First-principles data

| formula | system | theory | remark | result |
|---|---|---|---|---|
| sphalerite-structure GaN:Sb (4.17 at.% of cations) | stress-free, Ga$_{46}$Sb$_{2}$N$_{48}$ SQS supercell, one configuration | HSE06 on r2SCAN+rVV10 geometries | this method missed its lab check | calculated electronic band gap (counting any defect levels) 1.0 eV |
| polar orthorhombic (Pca21) HfO$_{2}$ | on a (111) polar-phase template at +3% epitaxial strain, each phase in its own minimum-energy orientation | HSE06 on r2SCAN+rVV10 geometries | not checked against measurements | calculated electronic band gap 6.1 eV |
| tetragonal (P42/nmc) ZrO2 with La on 12.5% of the cation sites and F on 6.25% of the anion sites | stress-free, one quasi-random Zr28La4O60F4 cell | HSE06 on r2SCAN+rVV10 geometries | not checked against measurements; the tetragonal cell is distorted, and is tetragonal only on average | calculated electronic band gap (counting any defect levels) 5.6 eV |
| anatase-phase TiO$_{2}$ | epitaxial (112) film, +2% in-plane biaxial strain, C2/c symmetry | LDA | not checked against measurements | calculated electronic band gap 2.1 eV |
| polar orthorhombic (Pca21) ZrO$_{2}$ with Al on 3.12% of the cation sites and F on 1.56% of the anion sites | no applied stress, Zr$_{31}$AlO$_{63}$F quasirandom supercell (one configuration), homogeneous reversal via polar-spacer layer interchange | HSE06 on r2SCAN+rVV10 geometries | the band's highest image may be no saddle; another path to the same state is lower | calculated electronic band gap (at the transition state) 6.0 eV |
| Hf$_{0.5}$Zr$_{0.5}$O$_{2}$ + 12.5 at.% Gd + 12.5 at.% Nb (cation basis), orthorhombic Pbca, antipolar | stress-free, Hf$_{12}$Zr$_{12}$Gd$_{4}$Nb$_{4}$O$_{64}$ SQS supercell, one configuration | HSE06 on r2SCAN+rVV10 geometries | not checked against measurements; 4f levels left out | calculated electronic band gap (counting any defect levels) 4.4 eV |
| polar orthorhombic (Pca21) HfO2 with Y on 6.25% of the cation sites and Nb on 6.25% of the cation sites | (001) film at +2% biaxial strain, one quasi-random Hf28Y2Nb2O64 cell | r²SCAN | not checked against measurements | calculated electronic band gap (counting any defect levels) 3.6 eV |
| three-layer WS$_{2}$/MoS$_{2}$/WS$_{2}$ van der Waals heterostructure with the bottom-to-top stacking sequence AbA CaC AbA | anion positions in capital letters, lowest plane first, strained to remove the lattice mismatch | optB86b-vdW | not checked against measurements | calculated electronic band gap 1.1 eV |
| tetragonal (P42/nmc) Hf$_{0.5}$Zr$_{0.5}$O$_{2}$ co-doped with 6.25 at.% Ga and 6.25 at.% Ta (cation basis) | stress-free, Hf$_{14}$Zr$_{14}$Ga$_{2}$Ta$_{2}$O$_{64}$ SQS supercell, one configuration | HSE06 on r2SCAN+rVV10 geometries | not checked against measurements | calculated electronic band gap (counting any defect levels) 5.4 eV |
| rutile TiO2 with 4 Ga for Ti and 2 O vacancies in 8 formula units | lowest arrangement found, stress-free, space group P1 | HSE06 on r2SCAN+rVV10 geometries | not checked against measurements; the rutile cell is probably only metastable | calculated electronic band gap 4.0 eV |
| w-AlN:Dy with Dy at 16.7% of cation sites | stress-free, Al$_{40}$Dy$_{8}$N$_{48}$ SQS supercell, one configuration | HSE06 on r2SCAN+rVV10 geometries | this method missed its lab check; 4f levels left out | calculated electronic band gap (counting any defect levels) 4.6 eV |
| single layer of SnS-type SnTe | biaxially strained by -1%, initialized in a polar state and then relaxed | HSE06 on r2SCAN+rVV10 geometries | not checked against measurements | calculated electronic band gap 0.9 eV |